Simulation summary

According to r²SCAN, an O atom (bonded to 3 In; 3.57 Å from the defect) at interstitial H (charge +1; as a hydroxyl; nearest metals Zn at 2.6 Å, Ga at 2.7 Å, In at 2.7 Å, Zn at 2.7 Å and Zn at 2.8 Å) in amorphous InGaZnO4 (cooled at 270 K/ps) (remark: such values missed their lab check; a learned potential made the glass) has a NQCC C_Q for ¹⁷O of 4.02 MHz and a quadrupolar asymmetry of 0.77.